DFT results

| Formula | Symmetry | Case | Method | Remark | Result | experiment |
|---|---|---|---|---|---|---|
| FeTa3S6 | P6_322, hexagonal | [0001] axis strained uniaxially by -1% | GGA-PBEsol | - | mean transverse normal strain 0.183 % | - |
| NbWSSe3 | P3m1 | +1% biaxial strain in the (0001) plane | GFN1-xTB (tight binding) | doubtful: it relaxed to a cell whose proportions differ from the given one's by over 8% | volume 18.1 Å³/atom | - |
| In2GaAlN4 | Pm | - | PET-OMat-S (machine-learned potential) | - | formation energy -0.38 eV/atom | - |
| MoW2NbS8 | P3m1, trigonal | +2% (0001) biaxial strain | PBE+D3(BJ) | - | cell parameter a 3.251 angstrom; lattice constant c 23.90 angstrom; volumetric mass density 6.173 g/cm3; ⟨dNN⟩ 2.433 angstrom; shortest bond length from S to its first coordination sphere 2.422 angstrom; longest S–X distance (X = first-shell neighbor) 2.454 angstrom | - |
| In2AlAs2Sb | P3m1 | - | GGA-PBEsol | without LO-TO splitting | top zone-centre optical mode 303 1/cm | - |
| ScZn2CuSe4 | I-42m, tetragonal | - | PET-OMat-S (machine-learned potential) | - | formation energy -0.83 eV/atom | - |
| Au | Fm-3m | - | LDA | - | bulk modulus K 195 GPa | bulk modulus 173 GPa (fcc) |
| Ni3Au2Cd3 | Pmmm | - | SevenNet-l3i5 (machine-learned potential) | - | volume 16.3 Å³/atom | - |